Computed values

Crystal; Symmetry; Case; Theory; Remark; Result
Pt₃Ge; P6₃/mmc; on the lattice of Ni3Ge; DFT-HSE06; -; density of states within about 0.2 eV of the Fermi level 0.318 states/eV per atom
TaMo2; Fd-3m; -; DFT-PBEsol; -; bulk modulus 250 GPa
C₃H₇PO₂; P1̄; at 4 GPa; DFT (LDA); -; hole mass (harmonic mean over directions) 1.648 m_e
sulvanite-type Cu3NbTe4; P-43m; -; SCAN; doubtful: it includes the strain energy of another functional's geometry; formation energy -0.1 eV per atom